HSE06-D3(BJ)//r²SCAN+rVV10 predicts that the reaction O-[C3H9Si]* + MoO2(acac)2 → O-MoO(acac)2(O[C3H9Si])* (MoO2(acac)2 = bis(acetylacetonato)dioxomolybdenum) at a full inhibitor layer of (dimethylamino)trimethylsilane (bound by SiMe3(NMe2) + H* → SiC3H9* + C2H7N; 2.7 per nm²) on amorphous Al2O3 with 7.2 OH per nm² (1.11 nm² cell) (remark: not checked against measurements; one patch of a glass that a learned potential made; the slab has a lower form) has an energy of the transition state with respect to the separated reactants of 1.08 eV, an Ea from the adsorbed state of 2.09 eV and a reaction energy with the products still adsorbed, referenced to the separated reactants of 0.38 eV. rev-vdW-DF2//r²SCAN+rVV10 gives the reaction [C6H6N]* + Ru(EtCp)2 → EtCp* + [C6H6N]Ru(EtCp) (Ru(EtCp)2 = bis(ethylcyclopentadienyl)ruthenium) at a full inhibitor layer of aniline (bound by aniline + OH* → C6H6N* + H2O; 3.3 per nm²), less one molecule per cell, on hydroxylated hexagonal La2O3(0001), with 10.0 OH per nm² (1.20 nm² cell) (remark: not checked against measurements; from a constrained structure, not a true saddle; the constraint may raise the top; the slab has a lower form; the surface has many forms, and lower ones may exist; the true top may be higher) an energy of the transition state with respect to the separated reactants of 3.51 eV and an Ea from the adsorbed state of 4.31 eV. r²SCAN+rVV10 gives the reaction [C2H3O2]* + CoCp(CO)2 → [C2H3O2]Co(C5H5)(CO)* + CO (CoCp(CO)2 = dicarbonyl(cyclopentadienyl)cobalt) at a full inhibitor layer of acetic acid (bound by AcOH → C2H3O2* + ½ H2; 6.7 per nm²), less one molecule per cell, on bare Cu(111) (1.48 nm² cell) (remark: not checked against measurements; its electronic state is in doubt) an energy of the transition state with respect to the separated reactants of 1.09 eV and an Ea from the adsorbed state of 1.79 eV. optB88-vdW//r²SCAN+rVV10 gives the reaction Ru(tmm)(CO)3 → Ru(tmm)(CO)2* + CO* (Ru(tmm)(CO)3 = tricarbonyl(trimethylenemethane)ruthenium) at a full inhibitor layer of (tert-butyl)(dimethylamino)dimethylsilane (bound by SiMe2(tBu)(NMe2) → SiC8H20N* + ½ H2; 1.9 per nm²), less one molecule per cell, on pristine Ru(0001) (1.57 nm² of surface per supercell) (remark: not checked against measurements; an unconfirmed saddle) an energy of the transition state with respect to the separated reactants of -3.15 eV and a ΔE‡ shift of the TS level by the inhibitor (inhibited − uninhibited, best site on each) of 0.00 eV.